Calculated properties

Crystal, Space group, Case, Functional, Remark, Result
quartz (SiO2), P3221, "complex formed by hydrogen in an interstitial position and a silicon vacancy defect, charge 0, spin 1/2, about C1 symmetry, nucleus: O with 1 O at 1.33 Å and 1 Si at 1.71 Å, part of the defect, 1.33 Å from the atom with the most spin", PBEsol on HSE06 geometries, -, Fermi contact hyperfine coupling a_iso of ¹⁷O -10.8 MHz; ¹⁷O axial hyperfine parameter b with A∥ = a + 2b -52.7 MHz; ¹⁷O CQ -11.7 MHz; N↑ − N↓ in the atom's Voronoi cell 0.297 electrons
β-Ga2O3, C2/m, interstitial Fe, DD-RSH-CAM, a lower state may be missing; less sure for a partly filled d or f shell; the host's gap may be too wide; this method missed its lab check, E(3+/2+) - E_VBM 3.57 eV; E_CBM - E(3+/2+) 2.18 eV; E(2+/1+) - E_VBM 5.34 eV; E_CBM - E(2+/1+) 0.40 eV